Simulation summary

* ZnSbO2Br (space group P21/m): r2SCAN+rVV10 shifted to the HSE06 gap refractive index nb at 589 nm 2.13, RI at 589 nm (34° from the c axis) 2.15, real part of the refractive index at 589 nm with the electric field 35° off the a axis 2.19
* FrNbAs2O8 (space group C2/m): r2SCAN shifted to the HSE06 gap refractive index nb at 589 nm 1.79, real part of the refractive index at 589 nm with the electric field 23° off the a axis 1.81, RI at 589 nm (28° from the c axis) 1.82
* AuPdF6 (space group P21/c): r2SCAN shifted to the HSE06 gap refractive index at 589 nm normal to the ab plane 2.37, index of refraction along a at a wavelength of 589 nm 2.98, refractive index nb at 589 nm 3.07
* GdTlOSe (space group P4/nmm): r2SCAN+rVV10 shifted to the HSE06 gap ordinary index no at 589 nm (E ⊥ c) 3.79, real part of the refractive index for E ∥ c at 589 nm 3.34